First-principles data

tetragonal MgGa2Se4 in P-42m by LAK => formation energy -0.93 eV/atom
monoclinic Pb3GeO8 in P2 by r2SCAN => formation energy -1.16 eV/atom
SrAg2S2 in P-3m1 by HSE06 => formation energy -1.03 eV/atom
orthorhombic Mo3CAs in Cmcm by r2SCAN => formation energy -0.10 eV/atom
monoclinic MnAlTe4 in P2/m by optB88-vdW (remark: doubtful: it includes the strain energy of another functional's geometry) => formation energy -0.25 eV/atom
tetragonal V4Rh4Co in I4/mmm by MACE-MPA-0 (machine-learned potential) => formation energy -0.28 eV/atom
Ra2Na3AgSi2S8 in P2 by r2SCAN => formation energy -1.40 eV/atom
orthorhombic ScNbO4 in Cmcm by PBEsol => formation energy -3.06 eV/atom
trigonal Sr2LaFe3O9 in P-3m1 by PBEsol => formation energy -2.28 eV/atom
tetragonal Pd7In in I4/mmm by MACE-MPA-0 (machine-learned potential) => formation energy -0.23 eV/atom
orthorhombic RuFeP2 in Pmc2_1 by SevenNet-0 (machine-learned potential) (remark: doubtful: it relaxed to a cell whose proportions differ from the given one's by over 8%) => formation energy -0.61 eV/atom
rhombohedral Hf2Ta2V3C7 in R3m by PBEsol => formation energy -0.66 eV/atom
monoclinic La2IrRh2Hg in C2/m by r2SCAN+SOC (remark: doubtful: it includes the strain energy of another functional's geometry) => formation energy -0.62 eV/atom
tetragonal ZnIn2S4 in P-42m by PBEsol => formation energy -0.64 eV/atom
Pb4SnSSe4 in R3m by HSE06 => formation energy -0.55 eV/atom
rhombohedral Sr2PtNiO6 in R-3 by LDA (remark: doubtful: it includes the strain energy of another functional's geometry) => formation energy -1.99 eV/atom
orthorhombic GeO in Imm2 by HSE06 (remark: doubtful: it includes the strain energy of another functional's geometry) => formation energy -1.07 eV/atom; vs lab value: GeO (phase not stated): formation enthalpy = -254.98 kJ/mol, or -1.3214 eV/atom (298 K)
tetragonal Mn2GeSe4 in I-42m by SevenNet-0 (machine-learned potential) (remark: not the ground state) => formation energy -0.35 eV/atom
monoclinic Sc2W2C3 in C2/m by HSE06 (remark: doubtful: it includes the strain energy of another functional's geometry) => formation energy -0.50 eV/atom
tetragonal Ba2PbPdO4 in I4/mmm by PBEsol => formation energy -1.72 eV/atom
orthorhombic VCrGe2O8 in Imm2 by LAK (remark: doubtful: it includes the strain energy of another functional's geometry) => formation energy -2.15 eV/atom
rhombohedral In3Ga3PAs5 in R3 by PET-OMat-S (machine-learned potential) => formation energy -0.25 eV/atom
orthorhombic In4GaP4As in Imm2 by MACE-MPA-0 (machine-learned potential) => formation energy -0.26 eV/atom
tetragonal Zr12PdIn3 in P4/mmm by PBEsol => formation energy -0.28 eV/atom
cubic ZrNiBi in F-43m by HSE06 (remark: doubtful: it includes the strain energy of another functional's geometry) => formation energy -0.45 eV/atom
rhombohedral MgZn3In4As4Se4 in R3m by LDA (remark: doubtful: it includes the strain energy of another functional's geometry) => formation energy -0.43 eV/atom
rhombohedral Ti8C4NO3 in R-3m by r2SCAN+rVV10 => formation energy -1.92 eV/atom
Cu2Bi2O2SSe in P4mm, sheet, 1 layer by SOGGA (remark: doubtful: it includes the strain energy of another functional's geometry) => formation energy -0.53 eV/atom
monoclinic Sr4MgZnSb4 in Cm by HSE06 => formation energy -1.00 eV/atom
AuIn4Sb in R-3m by PET-MAD-S 1.6 (machine-learned potential) => formation energy -0.13 eV/atom
monoclinic Au9Sn in C2/m by GAM (remark: doubtful: it includes the strain energy of another functional's geometry) => formation energy -0.01 eV/atom
hexagonal Ni2Sn in P6_3/mmc by r2SCAN => formation energy -0.10 eV/atom